At the r2SCAN level, SrPt₄Tl (F4̄3m) shows an imaginary part of the dielectric constant due to interband transitions at 0.5 eV of 44, an imaginary part of the dielectric constant due to interband transitions at 0.75 eV of 58, an imaginary part of the dielectric constant due to interband transitions at 1 eV of 25, an imaginary part of the dielectric constant due to interband transitions at 1.25 eV of 16, an imaginary part of the dielectric constant due to interband transitions at 1.5 eV of 21 and an imaginary part of the dielectric constant due to interband transitions at 2 eV of 33.
According to r2SCAN, YCoSi (P4/nmm) has an imaginary part of the dielectric constant due to interband transitions at 3 eV of 8.9 and an imaginary part of the dielectric constant due to interband transitions at 5 eV of 9.1.